Simulation summary

PBEsol run on Si: silicon with 1 In and 2 Si added, in charge state +2, structure e18f11 finished: energy relative to the initial configuration = 0.06 eV